Simulation summary

At the transition-state theory on r2SCAN+rVV10 with RPBE's prefactor level, a single Pd adatom at an A step (with a square microfacet) of Co(0001) (remark: this method missed its lab check on barriers; only a scale, as the barrier is under 3 kT) shows a per-path rate constant for adatom hopping on the terrace at 400 °C of 1e+11 s⁻¹. At the transition-state theory on r2SCAN+rVV10 with PBEsol's prefactor level, a single hafnium adatom at an A-type step, with its square microfacet, on Pt(111) (remark: this method missed its lab check on barriers; the adatom is metastable, as it's lower once it enters or rearranges the surface; the slab's magnetism may be an artefact; only a scale, as the barrier is under 3 kT) shows a per-path rate constant for adatom hopping on the terrace at 400 °C of 2e+11 s⁻¹.